First-principles data

Q: What does r2SCAN meta-GGA give for an O atom (bonded to 1 In, 2 Ga and 1 Zn; 3.84 Å from the defect) at interstitial H (charge +1; as a hydroxyl; nearest metals In at 2.7 Å, In at 2.7 Å, Ga at 2.9 Å, In at 3.6 Å and Ga at 4.0 Å) in low-density amorphous InGaZnO4 (5.53 g/cm³) (remark: such values missed their lab check; a learned potential made the glass)?
A: The ¹⁷O NMR quadrupolar coupling parameter C_Q is -2.93 MHz and the EFG asymmetry parameter η is 0.45.